r2SCAN predicts that As substituting for Si in HfRh4Zn2Si (P4/mmm) (1 in 4) has a ΔE_sub of 1.40 eV.
r2SCAN+rVV10 gives the (100) surface of NaMg2AlS4 (I-42m) (9.0 Å film) an ionization energy of 6.28 eV.
PET-OMat-S (machine-learned potential) predicts that Zr4NbC4 (I4/m) has a bulk modulus K of 183 GPa.
r2SCAN+D3(BJ)-ATM predicts that a neutral O interstitial in Pd5Cu4 (I4/mmm) (27-atom cell, Cu-rich) (remark: doubtful) has a formation enthalpy of 0.07 eV.